First-principles data

Within rev-vdW-DF2, *CF3CO → *CF2CO + *F over Ru(0001) (remark: this method missed its lab check) is found to have an activation barrier from the adsorbed reactant of 0.74 eV.

Within RPBE//rev-vdW-DF2, decomposition of adsorbed CH3CO to adsorbed CH3 and adsorbed CO on the Mo(111) surface is found to have an activation barrier from the adsorbed reactant of 0.68 eV.